Computed values

BiInO3 (R3c) / DFT (r2SCAN) / 1D u_rms(Bi) at 298 K 0.086 Å / 1D u_rms(In) at 298 K 0.076 Å / 1D u_rms(O) at 298 K 0.094 Å
Rb2CdP2O7 (P21/c) / DFT (r2SCAN) / 1D u_rms(Rb) at 298 K 0.145 Å / 1D u_rms(Cd) at 298 K 0.111 Å / 1D u_rms(P) at 298 K 0.105 Å / 1D u_rms(O) at 298 K 0.139 Å
MnIn2Se3S (P1) / r²SCAN+rVV10 / 1D u_rms(Mn) at 298 K 0.127 Å / 1D u_rms(In) at 298 K 0.122 Å / 1D u_rms(Se) at 298 K 0.120 Å / 1D u_rms(S) at 298 K 0.122 Å
Ag2CdZn3Ga2S8 (P1) / DFT (r2SCAN) / 1D u_rms(Ag) at 298 K 0.150 Å / 1D u_rms(Cd) at 298 K 0.125 Å / 1D u_rms(Zn) at 298 K 0.111 Å / 1D u_rms(Ga) at 298 K 0.097 Å / 1D u_rms(S) at 298 K 0.102 Å
Ag2ScGaSe4 (I-4) / r²SCAN+rVV10 / 1D u_rms(Ag) at 298 K 0.228 Å / 1D u_rms(Sc) at 298 K 0.140 Å / 1D u_rms(Ga) at 298 K 0.138 Å / 1D u_rms(Se) at 298 K 0.159 Å
Mg3HgSe4 (Pmn21) / r²SCAN+rVV10 / 1D u_rms(Mg) at 298 K 0.131 Å / 1D u_rms(Hg) at 298 K 0.164 Å / 1D u_rms(Se) at 298 K 0.123 Å
CuAu2PS4 (P1) / DFT (r2SCAN) / 1D u_rms(Cu) at 298 K 0.146 Å / 1D u_rms(Au) at 298 K 0.130 Å / 1D u_rms(P) at 298 K 0.094 Å / 1D u_rms(S) at 298 K 0.112 Å
Bi2MnSnO6 (R3) / r²SCAN+U / 1D u_rms(Bi) at 298 K 0.088 Å / 1D u_rms(Mn) at 298 K 0.088 Å / 1D u_rms(Sn) at 298 K 0.073 Å / 1D u_rms(O) at 298 K 0.096 Å
Mn2Ti3O8 (C2/m) / r²SCAN+U / 1D u_rms(Mn) at 298 K 0.084 Å / 1D u_rms(Ti) at 298 K 0.081 Å / 1D u_rms(O) at 298 K 0.080 Å
CuAl3Se5 (P1) / DFT (r2SCAN) / 1D u_rms(Cu) at 298 K 0.134 Å / 1D u_rms(Al) at 298 K 0.099 Å / 1D u_rms(Se) at 298 K 0.099 Å
Ga3AlN4 (Cm) / DFT (r2SCAN) / 1D u_rms(Ga) at 298 K 0.057 Å / 1D u_rms(Al) at 298 K 0.057 Å / 1D u_rms(N) at 298 K 0.060 Å
HgZnTe2 (R3m) / r²SCAN+rVV10 / 1D u_rms(Hg) at 298 K 0.203 Å / 1D u_rms(Zn) at 298 K 0.146 Å / 1D u_rms(Te) at 298 K 0.144 Å
Pb2Se5 (P1) / r²SCAN+rVV10 / 1D u_rms(Pb) at 298 K 0.146 Å / 1D u_rms(Se) at 298 K 0.128 Å
Na3MoO3F3 (R3) / DFT (r2SCAN) / 1D u_rms(Na) at 298 K 0.118 Å / 1D u_rms(Mo) at 298 K 0.085 Å / 1D u_rms(O) at 298 K 0.116 Å / 1D u_rms(F) at 298 K 0.115 Å
SbAs2P (Pm) / r²SCAN+rVV10 / 1D u_rms(Sb) at 298 K 0.115 Å / 1D u_rms(As) at 298 K 0.119 Å / 1D u_rms(P) at 298 K 0.116 Å
MgMoTeO6 (P21212) / r²SCAN+rVV10 / 1D u_rms(Mg) at 298 K 0.085 Å / 1D u_rms(Mo) at 298 K 0.082 Å / 1D u_rms(Te) at 298 K 0.072 Å / 1D u_rms(O) at 298 K 0.102 Å